Formula, Symmetry, Case, Theory, Remark, Distance between Ti and its nearest neighbor N in the 0 charge state [Å], "Distance of the Ti atom from the lattice site, charge 0 [Å]"
ordered In₀.₁₂₅Al₀.₈₇₅N, Cm, "titanium substitutional on indium (Ti_{In}), alloy with ordered site occupancies", r2SCAN meta-GGA, this charge state isn't settled, 1.97, 0.06